First-principles data

Ag$_3$SbF$_{12}$ [P$\bar{1}$, #2], oxygen dopant on a fluorine site (site 2 of 6), substituted fraction x = 1/24 / r²SCAN / unit-cell parameter a 5.304 Å / length of lattice vector b 5.735 Å / cell length c 7.883 Å / doped-site bond distance d$_{avg}$, averaged over the 2 nearest neighbours 1.994 Å / ΔV/V (per-atom volumes) -1.190 %
La$_3$Pd$_2$NiSn$_3$ [P31m, #157], antimony dopant on a tin site, substituted fraction x = 1/9 / r²SCAN / unit-cell parameter a 7.703 Å / cell length c 4.113 Å / doped-site bond distance d$_{avg}$, averaged over the 12 nearest neighbours 3.210 Å / ΔV/V (per-atom volumes) 0.259 %
BaAgCuSe$_2$ [Cmme, #67] / HSE06 / unit-cell parameter a 6.038 Å / length of lattice vector b 14.19 Å / cell length c 5.760 Å / volumetric mass density 6.281 g/cm³ / mean nearest-neighbour (NN) spacing 2.604 Å / mean nearest-neighbour distance of Se 2.296 Å
Ti7MoC4 [R3m] / r²SCAN / unit-cell parameter a 6.058 Å / cell length c 14.78 Å
CdSiP2 [I-42d], B substituting for Si, 10% B / r²SCAN / unit-cell parameter a 5.672 Å / cell length c 10.35 Å / doped-site bond distance d$_{avg}$, averaged over the 4 nearest neighbours 2.024 Å / ΔV/V (per-atom volumes) -2.065 %
Pt$_2$CuS$_4$ [P$\bar{1}$, #2], iodine dopant on a sulfur site (next to 2 Cu and 2 Pt), substituted fraction x = 1/24 / r²SCAN / unit-cell parameter a 6.260 Å / length of lattice vector b 6.446 Å / cell length c 6.968 Å / doped-site bond distance d$_{avg}$, averaged over the 4 nearest neighbours 2.709 Å / ΔV/V (per-atom volumes) 2.082 %
Y$_4$Zn$_3$Al [Pmmm, #47] / r²SCAN / unit-cell parameter a 3.564 Å / length of lattice vector b 5.068 Å / cell length c 10.14 Å
AgPtAu$_2$Al$_4$ [P2$_1$, #4] / r²SCAN (remark: doubtful: the k-mesh, or the interpolation on it, may be too coarse) / unit-cell parameter a 5.942 Å / length of lattice vector b 6.368 Å / cell length c 7.106 Å
ScAgSn [P6$_3$mc, #186] / r²SCAN / unit-cell parameter a 4.585 Å / cell length c 7.084 Å
MgNi2In, (10-10) film, about 11 Å thick (on the ordered crystal's own axes) / PBEsol / unit-cell parameter a 4.262 Å / length of lattice vector b 7.552 Å / mean nearest-neighbour (NN) spacing 2.454 Å / vertical distance between the top and bottom atoms 9.708 Å
La$_2$BiO$_5$ [P1, #1] / HSE06 / unit-cell parameter a 5.666 Å / length of lattice vector b 17.00 Å / cell length c 5.590 Å
Mg8PdAu2 [Immm] / r²SCAN / unit-cell parameter a 4.475 Å / length of lattice vector b 7.481 Å / cell length c 12.53 Å
Cu$_3$Sc$_3$SiSe$_8$ [P$\bar{4}$, #81] / r²SCAN / unit-cell parameter a 5.764 Å / cell length c 11.13 Å / volumetric mass density 4.422 g/cm³ / mean nearest-neighbour (NN) spacing 2.417 Å / average distance d$_{avg}$ from Sc to the 4 nearest atoms 2.580 Å
cubic BaFeO$_3$, potassium dopant on a barium site, substituted fraction x = 1/8 / r²SCAN / unit-cell parameter a 3.919 Å / doped-site bond distance d$_{avg}$, averaged over the 12 nearest neighbours 2.779 Å / ΔV/V (per-atom volumes) -1.572 %
K2NiF4-type dicalcium silicate, iridium dopant on a calcium site, substituted fraction x = 1/10 / r²SCAN / unit-cell parameter a 3.544 Å / cell length c 11.87 Å / doped-site bond distance d$_{avg}$, averaged over the 9 nearest neighbours 2.508 Å / ΔV/V (per-atom volumes) 0.163 %
Y$_5$Ru$_2$Au [Fmmm, #69], silver dopant on a gold site, substituted fraction x = 1/4 / r²SCAN / unit-cell parameter a 10.77 Å / length of lattice vector b 10.79 Å / cell length c 13.43 Å / doped-site bond distance d$_{avg}$, averaged over the 10 nearest neighbours 3.288 Å / ΔV/V (per-atom volumes) 0.463 %